Ca4Al6O12S [I-43m]
functional: DFT-r2SCAN
shear modulus: 31 GPa
Young's modulus: 85 GPa

NdZnPO [R-3m]
functional: r2SCAN+rVV10
shear modulus: 58 GPa
Young's modulus: 148 GPa

orthorhombic perovskite CaCrO3
functional: DFT-r2SCAN
shear modulus: 109 GPa
Young's modulus: 276 GPa

La3Ni2Ga2 [Pbcm]
functional: DFT-r2SCAN
shear modulus: 27 GPa
Young's modulus: 72 GPa

Sr3Ge2N2 [P2_1/m]
functional: DFT-r2SCAN
shear modulus: 33 GPa
Young's modulus: 83 GPa

La3Si [Pnma]
functional: DFT-PBEsol
shear modulus: 19 GPa
Young's modulus: 49 GPa

AgZn2F5 [Cmcm]
functional: r2SCAN+rVV10
shear modulus: 21 GPa
Young's modulus: 58 GPa

MnVO4 [Imma]
functional: r2SCAN+U
shear modulus: 72 GPa
Young's modulus: 182 GPa

Co23Rh24PtAs24 [Pm]
functional: DFT-r2SCAN
shear modulus: 58 GPa
Young's modulus: 160 GPa

CsCl-type LuCd
functional: DFT-r2SCAN
shear modulus: 34 GPa
Young's modulus: 87 GPa

Mg2Ni2Ta2O9 [P-3c1]
functional: r2SCAN+U+rVV10
shear modulus: 84 GPa
Young's modulus: 218 GPa

Sr2BeO3 [Cmce]
functional: r2SCAN+rVV10
shear modulus: 56 GPa
Young's modulus: 145 GPa

LiTaN2 [R-3m]
functional: DFT-r2SCAN
shear modulus: 104 GPa
Young's modulus: 253 GPa

PdZr7Ge8O32 [C2]
functional: DFT-r2SCAN
shear modulus: 86 GPa
Young's modulus: 226 GPa

Mg8Zn3SnTe12 [P1]
functional: r2SCAN+rVV10
shear modulus: 11 GPa
Young's modulus: 30 GPa

LiI [P63mc]
functional: r2SCAN+rVV10
shear modulus: 5 GPa
Young's modulus: 15 GPa
experimental value: LiI (NaCl structure, Fm-3m): shear modulus 10.89 GPa (polycrystal, 298 K, Voigt-Reuss-Hill average of single-crystal constants, from single-crystal elastic constants), Young's modulus 27.45 GPa (polycrystal, 298 K, Voigt-Reuss-Hill average of single-crystal constants, from single-crystal elastic constants)

Ni3AlO6 [P2_1/m]
functional: DFT-r2SCAN
shear modulus: 79 GPa
Young's modulus: 199 GPa

ZrTi2C3 [P-3m1]
functional: DFT-r2SCAN
shear modulus: 178 GPa
Young's modulus: 431 GPa

Tb2MgGe2 [P4/mbm]
functional: DFT-PBEsol
shear modulus: 59 GPa
Young's modulus: 142 GPa

TiFeCoAl [F-43m]
functional: DFT-r2SCAN
shear modulus: 149 GPa
Young's modulus: 361 GPa

KCaBr3 [Pnma]
functional: r2SCAN+rVV10
shear modulus: 10 GPa
Young's modulus: 27 GPa

cobalt metal [Fm-3m]
functional: DFT-r2SCAN
shear modulus: 108 GPa
Young's modulus: 276 GPa
experimental value: Young's modulus 199.7 GPa (β (fcc), 298 K); Co (P63/mmc): shear modulus 75 GPa

KNi2Si [Pmmn]
functional: DFT-r2SCAN
shear modulus: 20 GPa
Young's modulus: 51 GPa

ScRuIn [P-62m]
functional: DFT-r2SCAN
shear modulus: 15 GPa
Young's modulus: 43 GPa

Zr3Fe4Ge4 [Immm]
functional: DFT-r2SCAN
shear modulus: 74 GPa
Young's modulus: 190 GPa

La8Hf15Ir16Au [P-4m2]
functional: DFT-r2SCAN
shear modulus: 26 GPa
Young's modulus: 73 GPa

Er2CoAl4Ge2 [I4/mmm]
functional: DFT-r2SCAN
shear modulus: 74 GPa
Young's modulus: 178 GPa

Nb36OsSi23 [Pmm2]
functional: DFT-r2SCAN
shear modulus: 119 GPa
Young's modulus: 299 GPa

ZrTi3 [P6_3/mmc]
functional: DFT-r2SCAN
shear modulus: 46 GPa
Young's modulus: 120 GPa

ZnGeAsP [Cc]
functional: r2SCAN+rVV10
shear modulus: 50 GPa
Young's modulus: 123 GPa

ScSeF [Cmcm]
functional: DFT-r2SCAN
shear modulus: 36 GPa
Young's modulus: 92 GPa

Fe4CoGa [P4/mmm]
functional: DFT-r2SCAN
shear modulus: 57 GPa
Young's modulus: 154 GPa